Simulation summary

Calculations on OSn in Pmn21 with MACE-MPA-0 (machine-learned potential) (remark: doubtful: it includes the strain energy of another functional's geometry) yield an energy difference ΔE with respect to the Cmc21 phase of -43.16 meV/atom. Calculations on BiPd in P21/c with WC (remark: doubtful: it includes the strain energy of another functional's geometry) yield an energy difference ΔE with respect to the Cmc21 phase of -5.05 meV/atom. With SevenNet-l3i5 (machine-learned potential), we obtain for nickeline (AsNi) (P63/mmc before relaxation) an energy difference ΔE with respect to the Cmc21 phase of 0.000 meV/atom.